{"formula": "rhombohedral GeSiCSn", "sg": "R3m, rhombohedral", "xc": "rev-vdW-DF2", "lattice constant a [Å]": 3.105, "lattice constant c [Å]": 25.41, "density [g/cm³]": 5.435, "mean distance to the nearest neighbour [Å]": 2.148}
{"formula": "tetragonal LaCuOS", "sg": "P4/nmm, tetragonal", "case": "+3% uniaxial strain parallel to [110]", "xc": "GGA-PBEsol", "lattice constant a [Å]": 3.980, "lattice constant c [Å]": 8.282, "density [g/cm³]": 6.345, "mean distance to the nearest neighbour [Å]": 2.367, "shortest distance from S to its first shell of neighbours [Å]": 2.387, "longest distance from S to its first shell of neighbours [Å]": 2.387, "expt.": "unstrained LaCuOS (ZrCuSiAs type, P4/nmm): a = 3.993, c = 8.553 Å; unstrained LaCuOS (P4/nmm): density 6.14 g/cm³ (measured density)"}
{"formula": "WTiC2", "sg": "R-3m", "xc": "DFT-LDA", "lattice constant a [Å]": 3.029, "lattice constant c [Å]": 14.92, "density [g/cm³]": 10.75, "mean distance to the nearest neighbour [Å]": 2.142}
{"formula": "Li2TaNbS6", "sg": "R3", "xc": "GGA-PBE", "lattice constant a [Å]": 6.319, "lattice constant c [Å]": 16.93, "density [g/cm³]": 4.085, "mean distance to the nearest neighbour [Å]": 2.373, "shortest distance from Nb to its first shell of neighbours [Å]": 2.330, "longest distance from Nb to its first shell of neighbours [Å]": 2.629}
{"formula": "trigonal LaBiSc2O6", "sg": "P3m1, trigonal", "case": "P = 7.5 GPa", "xc": "GGA-PBE", "lattice constant a [Å]": 3.617, "lattice constant c [Å]": 11.62, "density [g/cm³]": 6.732, "mean distance to the nearest neighbour [Å]": 2.189, "shortest distance from La to its first shell of neighbours [Å]": 2.293, "longest distance from La to its first shell of neighbours [Å]": 2.481}
{"formula": "trigonal SnSi2C3", "sg": "P3m1, trigonal", "xc": "r2SCAN+rVV10", "lattice constant a [Å]": 2.879, "lattice constant c [Å]": 10.52, "density [g/cm³]": 4.636, "mean distance to the nearest neighbour [Å]": 1.873}
{"formula": "tetragonal BaSrMo2O6", "sg": "P4/mmm, tetragonal", "case": "+1% (110) biaxial strain", "xc": "GGA-PBEsol", "lattice constant a [Å]": 3.993, "lattice constant c [Å]": 8.051, "density [g/cm³]": 6.637, "mean distance to the nearest neighbour [Å]": 2.156, "shortest distance from O to its first shell of neighbours [Å]": 1.981, "longest distance from O to its first shell of neighbours [Å]": 2.045}
{"formula": "Bi2P2Se3", "sg": "R-3m", "xc": "GGA-PBEsol", "lattice constant a [Å]": 3.537, "lattice constant c [Å]": 44.42, "density [g/cm³]": 7.421, "mean distance to the nearest neighbour [Å]": 2.776}
{"formula": "monoclinic Ti2Ni2GeSi3", "sg": "Pm, monoclinic", "case": "+2% (001) biaxial strain", "xc": "GGA-PBE", "lattice constant a [Å]": 6.029, "lattice constant b [Å]": 2.963, "lattice constant c [Å]": 6.462, "density [g/cm³]": 5.324, "mean distance to the nearest neighbour [Å]": 2.433, "shortest distance from Ti to its first shell of neighbours [Å]": 2.591}
{"formula": "monoclinic Ti8Si5Ge3", "sg": "Pm, monoclinic", "case": "+2% (001) biaxial strain", "xc": "GGA-PBEsol", "lattice constant a [Å]": 8.553, "lattice constant b [Å]": 3.680, "lattice constant c [Å]": 8.505, "density [g/cm³]": 5.216, "mean distance to the nearest neighbour [Å]": 2.628, "shortest distance from Si to its first shell of neighbours [Å]": 2.610}
{"formula": "Al5GaN6", "sg": "P31m", "case": "-3% uniaxial strain along [0001]", "xc": "GGA-PBEsol", "lattice constant a [Å]": 5.446, "lattice constant c [Å]": 4.874, "density [g/cm³]": 3.828, "mean distance to the nearest neighbour [Å]": 1.887, "shortest distance from Al to its first shell of neighbours [Å]": 1.880, "longest distance from Al to its first shell of neighbours [Å]": 1.892}
{"formula": "ZrTiNb4N6", "sg": "C2", "xc": "r²SCAN", "lattice constant a [Å]": 5.492, "lattice constant b [Å]": 9.207, "lattice constant c [Å]": 5.381, "density [g/cm³]": 7.630, "mean distance to the nearest neighbour [Å]": 2.158, "β of the conventional cell [°]": 107.9}
{"formula": "rhombohedral Cd2Zn5STe6", "sg": "R3m, rhombohedral", "xc": "GGA-PBE", "lattice constant a [Å]": 4.386, "lattice constant c [Å]": 75.59, "density [g/cm³]": 5.338, "mean distance to the nearest neighbour [Å]": 2.646}
{"formula": "orthorhombic Pb2ScNbO6", "sg": "Amm2, orthorhombic", "case": "+1.5% uniaxial strain parallel to [100]", "xc": "GGA-PBEsol", "lattice constant a [Å]": 8.153, "lattice constant b [Å]": 5.767, "lattice constant c [Å]": 5.865, "density [g/cm³]": 7.806, "mean distance to the nearest neighbour [Å]": 2.033, "shortest distance from Nb to its first shell of neighbours [Å]": 1.865}
{"formula": "monoclinic WTiV2O8", "sg": "P2/m, monoclinic", "case": "+1.5% uniaxial strain parallel to [001]", "xc": "GGA-PBE", "lattice constant a [Å]": 4.651, "lattice constant b [Å]": 2.899, "lattice constant c [Å]": 9.523, "density [g/cm³]": 5.970, "mean distance to the nearest neighbour [Å]": 1.941, "shortest distance from W to its first shell of neighbours [Å]": 1.930}
{"formula": "tetragonal Yb2SO", "sg": "P4/mmm, tetragonal", "case": "-1% (001) biaxial strain", "xc": "GGA-PBE", "remark": "doubtful", "lattice constant a [Å]": 3.668, "mean distance to the nearest neighbour [Å]": 2.594, "shortest distance from O to its first shell of neighbours [Å]": 2.594}